crystal & case & functional & remark & energy of the transition state less that on the clean surface, both relative to the gas [eV] \\
\hline
the reaction SiH3N(CH3)2* → N(CH3)2* + SiH3* on Si-terminated IrSi(011) (axes b < a < c) precovered with 3.8 N(CH3)2 per nm² & 1.57 nm² cell & optB88-vdW//rev-vdW-DF2 & the same calculation in rev-vdW-DF2 missed its lab check on clean surfaces' barriers; the layer rearranges into a higher form than its reference, and a lower one may exist; only an estimate, as no saddle converged; the clean surface's value is doubtful & 0.95 \\